{"compound": "gas-phase reaction PH2F → PH2 + F", "method": "a collision-limit estimate on PBE0-D3(BJ)", "remark": "not checked against measurements", "log10 of the upper-bound first-order rate constant (s⁻¹) in the high-pressure limit at 200 °C": -32.6, "log10 of the upper-bound first-order rate constant (s⁻¹) in the high-pressure limit at 300 °C": -24.0, "log10 of the upper-bound first-order rate constant (s⁻¹) in the high-pressure limit at 400 °C": -17.9}
{"compound": "the gas-phase reaction SiF4(NH3) → SiF4 + NH3", "method": "a collision-limit estimate on ωB97M(2)//PBE0-D3(BJ)", "remark": "not checked against measurements; at the collision or kT/h limit", "log10 of the upper-bound first-order rate constant (s⁻¹) in the high-pressure limit at 200 °C": 13.0}
{"compound": "gas-phase reaction Sc(dmamp)3 → Sc(dmamp)2 + dmamp", "system": "dmamp: 1-dimethylamino-2-methyl-2-propoxo", "method": "a collision-limit estimate on ωB97M-V//PBE0-D3(BJ)", "remark": "not checked against measurements; the functionals disagree widely", "log10 of the upper-bound first-order rate constant (s⁻¹) in the high-pressure limit at 200 °C": -37.9, "log10 of the upper-bound first-order rate constant (s⁻¹) in the high-pressure limit at 300 °C": -27.4, "log10 of the upper-bound first-order rate constant (s⁻¹) in the high-pressure limit at 400 °C": -20.0}
{"compound": "gas-phase reaction AlMeCl2(OH2) → AlMeCl2 + H2O", "method": "a collision-limit estimate on ωB97M(2)//PBE0-D3(BJ)", "remark": "not checked against measurements", "log10 of the upper-bound first-order rate constant (s⁻¹) in the high-pressure limit at 200 °C": 6.5, "log10 of the upper-bound first-order rate constant (s⁻¹) in the high-pressure limit at 300 °C": 8.3, "log10 of the upper-bound first-order rate constant (s⁻¹) in the high-pressure limit at 400 °C": 9.6}
{"compound": "the gas-phase reaction [Y(nPr)3]2 → 2 Y(nPr)3", "method": "a collision-limit estimate on ωB97M(2)//PBE0-D3(BJ)", "remark": "not checked against measurements", "log10 of the upper-bound first-order rate constant (s⁻¹) in the high-pressure limit at 200 °C": -3.3, "log10 of the upper-bound first-order rate constant (s⁻¹) in the high-pressure limit at 300 °C": 0.6, "log10 of the upper-bound first-order rate constant (s⁻¹) in the high-pressure limit at 400 °C": 3.4}
{"compound": "gas-phase reaction AlCl3(NMe3) → AlCl3 + NMe3", "method": "a collision-limit estimate on PBE0-D3(BJ)", "remark": "not checked against measurements", "log10 of the upper-bound first-order rate constant (s⁻¹) in the high-pressure limit at 200 °C": -1.1, "log10 of the upper-bound first-order rate constant (s⁻¹) in the high-pressure limit at 300 °C": 2.4, "log10 of the upper-bound first-order rate constant (s⁻¹) in the high-pressure limit at 400 °C": 4.8}
{"compound": "gas-phase reaction RuF6 → RuF5 + F", "method": "a collision-limit estimate on ωB97M(2)//PBE0-D3(BJ)", "remark": "not checked against measurements", "log10 of the upper-bound first-order rate constant (s⁻¹) in the high-pressure limit at 200 °C": -3.3, "log10 of the upper-bound first-order rate constant (s⁻¹) in the high-pressure limit at 300 °C": 0.3, "log10 of the upper-bound first-order rate constant (s⁻¹) in the high-pressure limit at 400 °C": 2.8}
{"compound": "gas-phase reaction NbBr2 → NbBr + Br", "method": "a collision-limit estimate on PBE0-D3(BJ)", "remark": "not checked against measurements", "log10 of the upper-bound first-order rate constant (s⁻¹) in the high-pressure limit at 200 °C": -30.1, "log10 of the upper-bound first-order rate constant (s⁻¹) in the high-pressure limit at 300 °C": -22.1, "log10 of the upper-bound first-order rate constant (s⁻¹) in the high-pressure limit at 400 °C": -16.4}
{"compound": "gas-phase reaction IrCp(C4H6) → Ir(C4H6) + Cp", "system": "C4H6: butadiene", "method": "a collision-limit estimate on r2SCAN-D4//PBE0-D3(BJ)", "remark": "not checked against measurements", "log10 of the upper-bound first-order rate constant (s⁻¹) in the high-pressure limit at 200 °C": -33.6, "log10 of the upper-bound first-order rate constant (s⁻¹) in the high-pressure limit at 300 °C": -24.1, "log10 of the upper-bound first-order rate constant (s⁻¹) in the high-pressure limit at 400 °C": -17.4}
{"compound": "gas-phase reaction HfF3 → HfF2 + F", "method": "a collision-limit estimate on CCSD(T)//PBE0-D3(BJ)", "remark": "not checked against measurements", "log10 of the upper-bound first-order rate constant (s⁻¹) in the high-pressure limit at 200 °C": -54.1, "log10 of the upper-bound first-order rate constant (s⁻¹) in the high-pressure limit at 300 °C": -41.7, "log10 of the upper-bound first-order rate constant (s⁻¹) in the high-pressure limit at 400 °C": -33.1}
{"compound": "gas-phase reaction [GaH2Br]2 → 2 GaH2Br", "method": "a collision-limit estimate on CCSD(T)//PBE0-D3(BJ)", "remark": "not checked against measurements", "log10 of the upper-bound first-order rate constant (s⁻¹) in the high-pressure limit at 200 °C": 6.7, "log10 of the upper-bound first-order rate constant (s⁻¹) in the high-pressure limit at 300 °C": 8.6, "log10 of the upper-bound first-order rate constant (s⁻¹) in the high-pressure limit at 400 °C": 10.0}
{"compound": "gas-phase reaction Co(MeCp)(chd) → Co(MeCp) + chd", "system": "chd: 1,3-cyclohexadiene", "method": "a collision-limit estimate on ωB97M-V//PBE0-D3(BJ)", "remark": "not checked against measurements; unsure, as CCSD(T) disagrees", "log10 of the upper-bound first-order rate constant (s⁻¹) in the high-pressure limit at 200 °C": -4.3, "log10 of the upper-bound first-order rate constant (s⁻¹) in the high-pressure limit at 300 °C": 0.1, "log10 of the upper-bound first-order rate constant (s⁻¹) in the high-pressure limit at 400 °C": 3.1}